When the bound C–vacancy pair, with the vacancy on the Ni site, in Ni₂Al₃ [P-3m1] (C next to 4 Al, including the vacancy's formation, C taken from diamond, removed Ni referred to the pure element) is calculated with r²SCAN (remark: not checked against measurements), the heat of solution without zero-point correction is 3.93 eV. When Ge on Si's site next to interstitial H in 4H-SiC [P63mc] (4H polytype, charge 0, spin 1/2, on the quasi-cubic site of Si, about Cs symmetry, nucleus: C with 3 Si at 1.87 to 1.90 Å, 1 Ge at 1.96 Å and 1 H at 2.11 Å, 2.11 Å from the atom with the most spin, mean of 2 alike) is calculated with DD-PBE0 on HSE06 geometries (remark: this charge is never the stable one), the isotropic HFCC for ¹³C is 20.3 MHz, the b(¹³C) (where A∥ = a + 2b) is 3.83 MHz and the spin density integrated over the atom's Voronoi cell is 0.035 electrons. When Co on Zr's site in monoclinic ZrO2 [P21/c] (net spin 4 μB at charge -1 and 3 μB at charge -2) is calculated with r²SCAN (remark: such values missed their lab check), the PL FWHM (0 K, electron capture, initial charge -1) is 0.52 eV. We ran RPBE-D3//r²SCAN+rVV10 on InCl₃ adsorbate on a bare β-Ga₂O₃(010) slab (coverage 0.73 per nm², intact) (remark: not checked against measurements; partly dissociated, with a bond stretched by over 18%; counts from the monomer, though the vapour can be largely dimers; the surface is metastable, as it has a lower form; a bond of the surface opens) and found that its adsorption energy (negative if bound) is -2.93 eV.